Calculated properties

[r²SCAN+rVV10] ordered Mg0.8Cd0.2S(310) slab (I4/m, No. 87), atoms: as cut, against: water: semilocal ionization energy = 4.89 eV, electron affinity Eea calculated with a semilocal XC functional = 2.29 eV
[r²SCAN+rVV10] F1 Ga5 O9 Ti1(001) slab (C2/m, No. 12): semilocal ionization energy = 9.93 eV, electron affinity Eea calculated with a semilocal XC functional = 6.76 eV